r2SCAN+rVV10 gives the Sn(100) [I41/amd]/NbIr(101) [P4/mmm] interface an interfacial work of separation of 2.65 J m-2, a shortest nearest-neighbour distance across the interface of 2.59 Å and a ΔΦ (Sn relative to NbIr) of -0.165 eV.
r2SCAN+rVV10 gives the Zr5Te6(10-11) [P-3m1]/NdSe(100) [Fm-3m] interface an interfacial work of separation of 0.656 J m-2, a shortest nearest-neighbour distance across the interface of 2.84 Å and a ΔΦ (Zr5Te6 relative to NdSe) of 1.61 eV.
r2SCAN+rVV10 predicts that Co(0001) on an orthorhombic perovskite-type NaTaO3(120) substrate (remark: this method failed a lab check: a work of adhesion's change between two substrates) has an interfacial work of separation of 1.03 J m-2, a min(W_sep, 2γ_metal) of 1.03 J m-2 and a Young's contact angle of 127 deg.
r2SCAN+rVV10 predicts that the Zr5Al3C(10-11) [P63/mcm]/YB2(10-11) [P6/mmm] interface, fit 4 has an interfacial work of separation of 2.83 J m-2, a shortest nearest-neighbour distance across the interface of 2.20 Å and a ΔΦ (Zr5Al3C relative to YB2) of 0.557 eV.
r2SCAN+rVV10 gives the SrZrO3(100) [Pm-3m]/CuScO2(11-20) [P63/mmc] interface an interfacial work of separation of 2.04 J m-2, a shortest nearest-neighbour distance across the interface of 2.17 Å and a dipole potential step across the interface of 0.107 eV.
r2SCAN+rVV10 gives the Al(111) [Fm-3m]/Ni(111) [Fm-3m] interface an interfacial work of separation of 4.01 J m-2, a shortest nearest-neighbour distance across the interface of 2.24 Å and a ΔΦ (Al relative to Ni) of -0.855 eV.
r2SCAN+rVV10 gives the V3Si(110) [Pm-3n]/Gd2BiO2(001) [I4/mmm] interface an interfacial work of separation of 3.56 J m-2, a shortest nearest-neighbour distance across the interface of 2.72 Å and a ΔΦ (V3Si relative to Gd2BiO2) of -1.10 eV.
r2SCAN+rVV10 predicts that the CaZrO3(001) [Pnma]/AlInP2(100) [P-4m2] [zincblende (110)] interface has an interfacial work of separation of 1.94 J m-2, a shortest nearest-neighbour distance across the interface of 1.77 Å and a dipole potential step across the interface of -1.86 eV.